We ran r²SCAN on monoclinic Co1 Ir1 K1 S3 [P21/m] and found that its electron effective mass me* at 4° to [101] is 5.3 mₑ, its electron effective mass along b is 21 mₑ and its electron effective mass me* at 4° to [10−1] is 45 mₑ.
When hydrazine borane (BN2H7) is calculated with r2SCAN+rVV10, the electron effective mass along b is 0.55 mₑ, the me*[100] is 0.86 mₑ and the effective electron mass in the c direction is 1.0 mₑ.
When rhombohedral Br1 Cu1 P1 Pm1 [R-3m] is calculated with r2SCAN+rVV10, the electron mass m* in the basal (ab) plane is 0.59 mₑ and the effective electron mass in the c direction is 1.4 mₑ.
We ran r²SCAN on rhombohedral O7 Pa2 Po1 [R-3m] and found that its electron mass m* in the basal (ab) plane is 8.7 mₑ and its effective electron mass in the c direction is 28 mₑ.
When TlIn2GaSe4 [I222] is calculated with r2SCAN+rVV10, the me*[100] is 0.32 mₑ, the effective electron mass in the c direction is 0.46 mₑ and the electron effective mass along b is 0.50 mₑ.
We ran r²SCAN on tetragonal Ir1 Mn2 S4 [P4122] and found that its electron mass m* in the basal (ab) plane is 2.2 mₑ and its effective electron mass in the c direction is 1.6 mₑ.
We ran r2SCAN+U on Ba8CoNb6O24 [P-3m1] and found that its electron mass m* in the basal (ab) plane is 1.2 mₑ.
We ran r²SCAN on orthorhombic Fe2 Ge2 Sc1 [Pbcm] and found that its me*[100] is 1.7 mₑ, its effective electron mass in the c direction is 1.8 mₑ and its electron effective mass along b is 3.0 mₑ.
We ran r²SCAN on orthorhombic O5 Sb1 Tl5 [Cmc21] and found that its me*[100] is 0.66 mₑ, its electron effective mass along b is 0.75 mₑ and its effective electron mass in the c direction is 1.6 mₑ.
We ran r²SCAN on GdDyCu2O2S2 [P4mm] and found that its electron mass m* in the basal (ab) plane is 0.32 mₑ and its effective electron mass in the c direction is 0.58 mₑ.
When tetragonal At1 Cd2 P1 [I-42d] is calculated with r2SCAN+rVV10, the electron mass m* in the basal (ab) plane is 0.10 mₑ and the effective electron mass in the c direction is 0.12 mₑ.
When hexagonal Ba1 Nb4 O11 [P6322] is calculated with r²SCAN, the electron mass m* in the basal (ab) plane is 6.2 mₑ and the effective electron mass in the c direction is 1.4 mₑ.
When trigonal Bi1 Cs3 S9 U2 [P-3m1] is calculated with r2SCAN+rVV10, the electron mass m* in the basal (ab) plane is 35 mₑ.
When monoclinic O6 Ti1 V1 Y2 [P21/c] is calculated with r2SCAN+U, the electron effective mass along b is 1.3 mₑ, the me*[100] is 1.5 mₑ and the electron effective mass perpendicular to the ab plane is 8.1 mₑ.
When triclinic C6H12N2O8S2 [P-1] is calculated with r2SCAN+rVV10, the electron effective mass along a direction 2° from [100] is 2.4 mₑ and the electron effective mass me* at 13° to [011] is 26 mₑ.
We ran r²SCAN on orthorhombic O4 Pd1 Sm2 [Cmce] and found that its effective electron mass in the c direction is 1.2 mₑ and its electron effective mass along b is 1.2 mₑ.
When monoclinic Bi1 Mg1 O5 V1 [P21/c] is calculated with r²SCAN, the electron effective mass along b is 2.5 mₑ, the electron effective mass in a direction tilted 6 degrees from the c axis is 7.1 mₑ and the effective mass of conduction electrons along a direction inclined 6° to the reciprocal lattice vector a* is 14 mₑ.
When monoclinic C7H4CoO2S [C2/c] is calculated with r2SCAN+rVV10, the effective electron mass in the c direction is 2.3 mₑ and the electron effective mass along b is 4.8 mₑ.
We ran r²SCAN on trigonal Np1 O6 Pb1 Zr1 [P-31c] and found that its electron mass m* in the basal (ab) plane is 13 mₑ and its effective electron mass in the c direction is 18 mₑ.
When trigonal Cd1 I1 O6 Y1 [P-31c] is calculated with r²SCAN, the electron mass m* in the basal (ab) plane is 0.43 mₑ and the effective electron mass in the c direction is 0.42 mₑ.
When triclinic ordered Ba0.5Ca1.5Si5O3N6 [P1] is calculated with r²SCAN, the electron effective mass me* at 24° to [1−10] is 0.56 mₑ, the electron effective mass along [110] is 0.79 mₑ and the electron effective mass perpendicular to the ab plane is 5.7 mₑ.
When monoclinic ordered K0.5Na0.5BaBO3 [C2/m] is calculated with r²SCAN, the me* at 11° from the ab-plane normal is 0.44 mₑ, the electron effective mass along b is 0.77 mₑ and the electron effective mass along a direction 11° from [100] is 0.94 mₑ.
When monoclinic Ga2 S6 Sr3 [C2/c] is calculated with r²SCAN, the electron effective mass along b is 0.51 mₑ, the electron effective mass me* at 19° to [101] is 0.78 mₑ and the electron effective mass me* at 19° to [10−1] is 3.5 mₑ.
We ran r2SCAN+U on tetragonal Ba1 Co4 O12 Sb2 [I4/m] and found that its electron mass m* in the basal (ab) plane is 3.9 mₑ and its effective electron mass in the c direction is 1.6 mₑ.